RPBE on rescaled r2SCAN geometries run on one oxygen atom introduced into the amorphous WSi₂ structure, mean over cells, most stable site half filled in equilibrium with ideal triplet O2 gas (remark: not checked against measurements; the glass itself settled at a site, which makes this unsure; a learned potential made the glass) finished: lg(p_gas/bar) at 25 °C = -71.2, lg(p_gas/bar) at 100 °C = -55.0, lg(p_gas/bar) at 400 °C = -26.3
DFT-r2SCAN run on one nitrogen atom introduced into the amorphous W₂N structure, mean over cells, most stable site half filled in equilibrium with ideal N2 gas (remark: not checked against measurements; the glass itself settled at a site, which makes this unsure; a learned potential made the glass) finished: lg(p_gas/bar) at 25 °C = -38.4, lg(p_gas/bar) at 100 °C = -28.8, lg(p_gas/bar) at 400 °C = -12.0
PBEsol on rescaled r2SCAN geometries run on an extra O atom in amorphous Ta50C25N25, mean over cells, most stable site half filled in equilibrium with ideal triplet O2 gas (remark: not checked against measurements; a most stable site has a host atom moved to another place, and a lower one may have been missed; a learned potential made the glass) finished: lg(p_gas/bar) at 25 °C = -123.2, lg(p_gas/bar) at 100 °C = -96.5, lg(p_gas/bar) at 400 °C = -49.3
DFT-r2SCAN run on one hydrogen atom introduced into the amorphous WN structure, mean over cells, most stable site half filled in equilibrium with ideal H2 gas (remark: not checked against measurements; a learned potential made the glass) finished: lg(p_gas/bar) at 25 °C = -0.7, lg(p_gas/bar) at 100 °C = 0.8, lg(p_gas/bar) at 400 °C = 3.6